formula, case, functional, remark, lattice constant a [Å], lattice constant c [Å]
lanthanum-doped wurtzite Al0.75Sc0.25N (12.5% of cation sites), "stress-free, Al30Sc12La6N48 SQS supercell, one configuration", r²SCAN, not checked against measurements, 3.338, 5.144